Crystal; Symmetry; Case; Theory; Result; observed
VNa5S4Cl2; No. 38; -; r2SCAN+rVV10; static dielectric constant 7.2; -
alpha-BiBr; -; -; r2SCAN+rVV10; formation energy -0.53 eV per atom; -
tantalum nitride TaN; No. 109; -; r2SCAN; formation energy -1.30 eV per atom; TaN (hexagonal): formation enthalpy = -251 kJ/mol (298 K)
LuPd2Au intermetallic; No. 123; -; r2SCAN; net magnetic moment 0.00 μB per atom; -
potassium antimonide KSb2; No. 227; -; r2SCAN; volume 31.8 Å³ per atom; -
TlSbSe2; No. 186; -; r2SCAN+rVV10; net magnetic moment 0.00 μB per atom; -
Al2Li2Te3Se; No. 5; -; HSE06; calculated least direct gap 3.13 eV; -
Fr2NaAsI6; Fm-3m; -; r2SCAN+rVV10; calculated band gap 1.85 eV; -
SnBa3Si2O9; No. 15; gap: G0W0; the Bethe-Salpeter equation (on r2SCAN's bands); "binding energy of the lowest singlet exciton by the Bethe-Salpeter equation 1.229 eV; height of the first bright exciton above the lowest singlet 154 meV; separation of the lowest singlet from the first that isn't dark 0.000 meV; total oscillator strength of the first bright exciton 0.37 per nm³; best-polarised oscillator strength of the first bright exciton 1.1 per nm³; height of the lowest singlet exciton above the lowest triplet 449.9 meV"; -
tantalum carbide Ta4C3; No. 160; -; r2SCAN; net magnetic moment 0.00 μB per atom; -
Hg2GeO4; Fddd; -; r2SCAN+rVV10; net magnetic moment 0.00 μB per atom; -
defect chalcopyrite Ga2ZnTe4; -; -; r2SCAN, of the electrons alone, at long wavelengths; "birefringence 0.027; refractive index 3.014"; -
lithium thallium fluoride LiTl4F5; No. 87; -; HSE06; calculated band gap 3.26 eV; -
tetragonal scheelite BiVO4; I41/a; -; HSE06; calculated least direct gap 3.35 eV; -
BaGa4B5; P4/mmm; -; r2SCAN, for the best-conducting or the mean polarisation; energy of the lowest plasmon for the best-conducting or the mean polarisation 15.19 eV; -
thorium iridium nitride Th2IrN2; No. 139; -; PBEsol; volume 16.4 Å³ per atom; -
HgAl2S4; I-4; -; r2SCAN, of the electrons alone, at long wavelengths; "birefringence 0.083; refractive index 2.307"; -
PdIBr; No. 7; -; r2SCAN+rVV10; formation energy -0.31 eV per atom; -
calcium chromium nitride Ca3CrN4; No. 114; -; r2SCAN; formation energy -1.01 eV per atom; -
Ga2MgTe2Se2; No. 1; -; r2SCAN+rVV10; formation energy -0.73 eV per atom; -
SrZn2O3; Cmc21; -; PBEsol; "largest longitudinal piezoelectric stress coefficient 1.31 C/m²; largest longitudinal piezoelectric strain coefficient 19.1 pC/N; largest longitudinal piezoelectric voltage coefficient 129.3 mV m/N; largest piezoelectric shear coefficient 27.3 pC/N; hydrostatic piezoelectric coefficient 0.1 pC/N; largest coupling of a longitudinal thickness vibration 9.2 %"; -
Sr3InAs3; Cm; -; r2SCAN; calculated band gap 0.00 eV; -
NaWO2N; P212121; -; r2SCAN+rVV10; static dielectric constant 55.2; -
dolomite-type SrMgC2O6; -; -; r2SCAN; "highest vibration at Γ, without the longitudinal shift 1453 cm⁻¹; strongest Raman line between 120 and 400 cm⁻¹ 154 cm⁻¹; scattering efficiency of the strongest Raman line between 120 and 400 cm⁻¹ 29.8 10⁻⁹ per cm and steradian; scattering efficiency of all the Raman lines between 120 and 400 cm⁻¹, longitudinal ones aside 51.6 10⁻⁹ per cm and steradian; share of the strongest Raman line between 120 and 400 cm⁻¹ in the spectrum's area 31 %"; -